First-principles data

formula & symmetry & system & theory & remark & result \\
\hline
In6NP5 & Pmm2 & Ge substituting for In (site 4 of 4), 1 in 12 & HSE06 & doubtful: it includes the strain energy of another functional's geometry & substitution energy 1.09 eV \\
HfZrSn2S8 & I-4m2 & (100) surface, 4.2 Å film & r²SCAN & - & surface formation energy 0.32 J/m2 \\